Computed values

W on Ga's site in wurtzite GaN (P63mc) (charge +2, spin 1/2, about Cs symmetry, nucleus: Ga with 4 N at 1.93 to 2.03 Å, 3.28 Å from the atom with the most spin) was studied in DD-PBE0 on HSE06 geometries (remark: the isotropic part lacks core polarization), where its ⁶⁹Ga isotropic hyperfine coupling equals 107 MHz and its anisotropic part (A∥ − a_iso)/2 of the ⁶⁹Ga hyperfine interaction equals 7.15 MHz. A defect pair of Li at the Ga position and Zr at the Ga position in beta-Ga2O3 (C2/m) (charge 0, spin 1/2, on the Ga site with 4 O at a mean 1.84 Å and the Ga site with 6 O at a mean 2.00 Å, about C1 symmetry, nucleus: Ga with 4 O at 1.81 to 1.89 Å, 1.89 Å from the atom with the most spin) was studied in PBEsol on HSE06 geometries (remark: the isotropic part lacks core polarization), where its ⁶⁹Ga isotropic hyperfine coupling equals -71.4 MHz and its anisotropic part (A∥ − a_iso)/2 of the ⁶⁹Ga hyperfine interaction equals 1.50 MHz.